formula & symmetry & case & theory & remark & result \\
\hline
tetragonal VSn & I4/mmm & - & OFR2 & - & density of states within about 0.2 eV of the Fermi level 0.800 states/eV per atom; mean Fermi velocity 2.953 10⁵ m/s \\
tetragonal Pb$_{4}$CdSe$_{2}$Te$_{3}$ & I4mm & - & DFT-PBEsol & doubtful: the gap is so narrow that the bands may be crossed or inverted & theoretical smallest direct gap 0.397 eV \\
cubic WCo$_{2}$Al & Fm$\bar{3}$m & - & DFT (LDA) & - & volume 12.0 Å³/atom \\
cubic NiPt$_{3}$Si$_{8}$ & Pm$\bar{3}$m & +2.4% biaxial (110) strain at constant perpendicular cell length & DFT-r2SCAN & - & mean distance to the nearest neighbour 2.443 Å; shortest distance from Ni to its first shell of neighbours 2.416 Å; longest distance from Ni to its first shell of neighbours 2.418 Å \\